DFT results

NpTlCl₅ (#15) was studied in r²SCAN+U, where its field gradient Vzz (Tl) equals -3.49 ×10²¹ V/m² and its field gradient's asymmetry (Tl) equals 0.20.
PtGdSi (#109) was studied in r²SCAN, where its field gradient Vzz (Gd) equals 2.62 ×10²¹ V/m², its field gradient's asymmetry (Gd) equals 0.87, its quadrupole coupling size (Gd) equals 80.6 MHz, its highest NQR line (Gd) equals 45.1 MHz, its field gradient Vzz (Si) equals 2.16 ×10²¹ V/m² and its field gradient's asymmetry (Si) equals 0.33.
Within r²SCAN, AgIn2GaSn (P4/nmm) is found to have a field gradient Vzz (Ag) of -3.33 ×10²¹ V/m², a field gradient's asymmetry (Ag) of 0.00, a field gradient Vzz (Ga) of 3.74 ×10²¹ V/m², a field gradient's asymmetry (Ga) of 0.00, a quadrupole coupling size (Ga) of 15.5 MHz and a highest NQR line (Ga) of 7.74 MHz.
In₃Mo₂Sc₄C₃ (#15) was studied in r²SCAN, where its field gradient Vzz (Mo) equals 7.88 ×10²¹ V/m², its field gradient's asymmetry (Mo) equals 0.55, its quadrupole coupling size (Mo) equals 4.19 MHz and its highest NQR line (Mo) equals 1.19 MHz.
Within r²SCAN+U+rVV10, Fe₂MgRbBr₈ (#1) is found to have a field gradient Vzz (Rb) of 0.36 ×10²¹ V/m², a field gradient's asymmetry (Rb) of 0.91, a quadrupole coupling size (Rb) of 1.17 MHz, a highest NQR line (Rb) of 0.659 MHz, a field gradient Vzz (Mg) of 0.27 ×10²¹ V/m² and a field gradient's asymmetry (Mg) of 0.48.
Within r²SCAN, ZnMgScLa (#99) is found to have a field gradient Vzz (La) of -11.9 ×10²¹ V/m², a field gradient's asymmetry (La) of 0.00, a quadrupole coupling size (La) of 59.2 MHz, a highest NQR line (La) of 12.7 MHz, a field gradient Vzz (Sc) of 2.24 ×10²¹ V/m² and a field gradient's asymmetry (Sc) of 0.00.
LaNi2GeN (Cmcm) was studied in r²SCAN, where its field gradient Vzz (N) equals 3.93 ×10²¹ V/m², its field gradient's asymmetry (N) equals 0.27, its quadrupole coupling size (N) equals 1.94 MHz and its highest NQR line (N) equals 1.59 MHz.
Ag₃PdBa₆ (#14) was studied in r²SCAN, where its field gradient Vzz (Pd) equals -1.90 ×10²¹ V/m², its field gradient's asymmetry (Pd) equals 0.63, its quadrupole coupling size (Pd) equals 30.4 MHz and its highest NQR line (Pd) equals 8.55 MHz.
Within r²SCAN+U, BaSr3Co4O12 (P1) is found to have a field gradient Vzz (Ba) of 12.0 ×10²¹ V/m², a field gradient's asymmetry (Ba) of 0.10, a quadrupole coupling size (Ba) of 68.6 MHz and a highest NQR line (Ba) of 34.3 MHz.
Within r²SCAN, Na4Cr2O8·3H2O (Fdd2) is found to have a field gradient Vzz (Cr) of -0.56 ×10²¹ V/m², a field gradient's asymmetry (Cr) of 0.90, a quadrupole coupling size (Cr) of 2.03 MHz and a highest NQR line (Cr) of 1.14 MHz.
Within r²SCAN, NiFeScGe₂ (#119) is found to have a field gradient Vzz (Ni) of 0.90 ×10²¹ V/m², a field gradient's asymmetry (Ni) of 0.32, a quadrupole coupling size (Ni) of 3.53 MHz, a highest NQR line (Ni) of 1.79 MHz, a field gradient Vzz (Ge) of 4.33 ×10²¹ V/m² and a field gradient's asymmetry (Ge) of 0.90.
Within r²SCAN, InAuCu₃ (#74) is found to have a field gradient Vzz (In) of -5.27 ×10²¹ V/m², a field gradient's asymmetry (In) of 0.79, a quadrupole coupling size (In) of 98.3 MHz and a highest NQR line (In) of 15.5 MHz.
Within r²SCAN, Sr4CaMg (P4/mmm) is found to have a field gradient Vzz (Ca) of 0.21 ×10²¹ V/m², a field gradient's asymmetry (Ca) of 0.00, a quadrupole coupling size (Ca) of 0.210 MHz, a highest NQR line (Ca) of 0.045 MHz, a field gradient Vzz (Mg) of 0.18 ×10²¹ V/m² and a field gradient's asymmetry (Mg) of 0.00.
Within r²SCAN, ordered Mg₀.₅Cd₀.₅S (#122) is found to have a field gradient Vzz (S) of -3.43 ×10²¹ V/m², a field gradient's asymmetry (S) of 0.80, a quadrupole coupling size (S) of 5.76 MHz and a highest NQR line (S) of 3.18 MHz.
Within r²SCAN+rVV10, In4Se3S (Pmn21) is found to have a field gradient Vzz (S) of -9.67 ×10²¹ V/m², a field gradient's asymmetry (S) of 0.45, a quadrupole coupling size (S) of 16.2 MHz and a highest NQR line (S) of 8.38 MHz.
Within r²SCAN+rVV10, Sc₂EuTe₄ (#10) is found to have a field gradient Vzz (Eu) of -4.26 ×10²¹ V/m², a field gradient's asymmetry (Eu) of 0.48, a quadrupole coupling size (Eu) of 93.1 MHz and a highest NQR line (Eu) of 26.8 MHz.
Within r²SCAN+rVV10, SnLa₄SbO (#63) is found to have a field gradient Vzz (O) of 0.27 ×10²¹ V/m², a field gradient's asymmetry (O) of 0.47, a quadrupole coupling size (O) of 0.165 MHz and a highest NQR line (O) of 0.047 MHz.
SrPt2Zn2 (I4/mmm) was studied in r²SCAN, where its field gradient Vzz (Sr) equals 1.69 ×10²¹ V/m², its field gradient's asymmetry (Sr) equals 0.00, its quadrupole coupling size (Sr) equals 12.5 MHz and its highest NQR line (Sr) equals 2.08 MHz.
Within r²SCAN+rVV10, C₂₄H₃₀B₂N₂O₂ (#2) is found to have a field gradient Vzz (B) of -2.10 ×10²¹ V/m², a field gradient's asymmetry (B) of 0.83, a quadrupole coupling size (B) of 2.06 MHz, a highest NQR line (B) of 1.14 MHz, a field gradient Vzz (O) of 14.9 ×10²¹ V/m² and a field gradient's asymmetry (O) of 0.48.
CsLa2CuSe3S (Cmcm) was studied in r²SCAN+rVV10, where its field gradient Vzz (S) equals 7.27 ×10²¹ V/m², its field gradient's asymmetry (S) equals 0.35, its quadrupole coupling size (S) equals 12.2 MHz and its highest NQR line (S) equals 6.22 MHz.
nickelboussingaultite ((NH₄)₂Ni(SO₄)₂·6H₂O) was studied in r²SCAN+U+rVV10, where its field gradient Vzz (N) equals 0.51 ×10²¹ V/m², its field gradient's asymmetry (N) equals 0.62, its quadrupole coupling size (N) equals 0.253 MHz, its highest NQR line (N) equals 0.228 MHz, its field gradient Vzz (Ni) equals -1.17 ×10²¹ V/m² and its field gradient's asymmetry (Ni) equals 0.39.
Gd2(CN2)NCl (Cmmm) was studied in r²SCAN, where its field gradient Vzz (C) equals -4.09 ×10²¹ V/m², its field gradient's asymmetry (C) equals 0.05, its field gradient Vzz (Cl) equals 1.58 ×10²¹ V/m², its field gradient's asymmetry (Cl) equals 0.38, its quadrupole coupling size (Cl) equals 3.12 MHz and its highest NQR line (Cl) equals 1.60 MHz.
Ca2Bi4Sb (I4/mmm) was studied in r²SCAN+rVV10, where its field gradient Vzz (Ca) equals 0.99 ×10²¹ V/m², its field gradient's asymmetry (Ca) equals 0.20, its quadrupole coupling size (Ca) equals 0.978 MHz, its highest NQR line (Ca) equals 0.209 MHz, its field gradient Vzz (Bi) equals 68.7 ×10²¹ V/m² and its field gradient's asymmetry (Bi) equals 0.94.
AuPd₃Sr₂ (#166) was studied in r²SCAN, where its field gradient Vzz (Sr) equals 0.19 ×10²¹ V/m², its field gradient's asymmetry (Sr) equals 0.00, its quadrupole coupling size (Sr) equals 1.39 MHz, its highest NQR line (Sr) equals 0.232 MHz, its field gradient Vzz (Pd) equals -11.8 ×10²¹ V/m² and its field gradient's asymmetry (Pd) equals 0.10.